Computed values

Within DFT (r2SCAN), PbV2O6 [P-3] is found to have a mean atomic volume of 12.9 A^3/atom.
TlSbI4 [P21] was studied in HSE06+D3, where its mean atomic volume equals 40.3 A^3/atom.